Simulation summary

Task: estimate the HSE06 result for Zn8SSe7 in P3m1, No. 156.
Answer: calculated largest energy gap near the Fermi level 2.411 eV and calculated HOMO-LUMO energy gap ΔEHL 2.411 eV

Q: What does HSE06 give for tellurium-site selenium (8-fold site) in SrTe2 (strontium telluride) in Pnma, No. 62 (dopant: Se, 12.5%)?
A: The unit cell dimension a is 8.029 Å, the unit-cell edge length b is 4.366 Å, the unit-cell edge length c is 11.15 Å, the mean distance between the dopant and its 8 nearest neighbours is 3.301 Å and the atomic volume change ΔΩ/Ω0 is -1.976 %.

Task: estimate the HISS result for a (110)-oriented surface of zircon-type scandium vanadate in I41/amd, No. 141 (t_film = 9.6 Å).
Answer: electron affinity χ 4.66 eV

Task: estimate the HSE06+D3(BJ) result for a two-dimensional structure of Sb2Te5 in C2/m, No. 12 (1 monolayer).
Answer: calculated minimum vertical band gap 1.531 eV

Q: What does HISS give for a (10-10) thin film of Mg-Zr-Al compound MgZrAl (film thickness ~14 Å, plane indexed on the ordered lattice, In replacing the outermost Al atoms)?
A: The E_vac − EF is 4.11 eV.

Q: What does LDA+SOC give for the Pu-Al compound PuAl3 in Pm-3m, No. 221 (remark: not the ground state)?
A: The DOS within ~0.4 eV of EF is 1.437 states/eV per atom, the maximum site-projected spin moment is 4.230 μB and the magnitude of the largest atomic orbital magnetic moment is 2.384 μB.

Task: estimate the r2SCAN result for ZrMoS4 (zirconium molybdenum sulfide) in P-3m1, No. 164.
Answer: DOS within ~0.4 eV of EF 0.227 states/eV per atom

Q: What does SOGGA give for a two-dimensional structure of Hf2ZrTiSe8 (hafnium zirconium titanium selenide) in P2, No. 3 (1 monolayer)?
A: The ionisation energy is 5.35 eV.